First-principles data

H-adsorbed GaN(101̄0) (θ = 12.2 H/nm², initially adsorbate-free surface), reaction H(g) → H(surface), simulation cell with a 0.99 nm² cross-section parallel to the surface by HSE06//r2SCAN+rVV10 (remark: not checked against measurements) => average reaction energy from zero to this coverage -3.21 eV
H-passivated 4H-SiC(0001̄), one H per surface C, after H→F exchange of 1.0 atoms per nm², reaction H(surface) + HF(g) → F(surface) + H2(g), simulation cell with a 0.98 nm² cross-section parallel to the surface by rev-vdW-DF2//r2SCAN+rVV10 (remark: r2SCAN+rVV10 missed its lab check on metals; on the hexagonally stacked one of this polytype's two terraces) => average reaction energy from zero to this coverage 1.26 eV